crystal & system & theory & remark & result \\
\hline
Mo((CH3)3CN)2 adsorbed on Mo(111) & - & optB88-vdW//rev-vdW-DF2 & the same calculation in rev-vdW-DF2 missed its lab check & ΔE_form (ref. Mo(s), CH4(g), NH3(g), H2(g)) 1.91 eV \\
SiH2OH adsorbed on Ru(10-11) & - & rev-vdW-DF2 & this method missed its lab check; some starts fell apart, so it may be short-lived & reaction energy to form it from the gases H2O, SiH4 and H2 -3.39 eV \\
a-InGaZnO4 (cooled at 270 K/ps) with interstitial O & at a site where it rests at charge 0 as a peroxide ion, with O bonded to Zn at 1.91 Å, Ga at 2.05 Å, and O bonded to Ga at 1.98 Å, Zn at 1.99 Å, Fermi level at the conduction band minimum, against ½O2 & r2SCAN & a learned potential made the glass; not checked against measurements, and a related check on crystals missed; a single hole may be bound too weakly; one site in one model & E^f (q = -1) -0.35 eV \\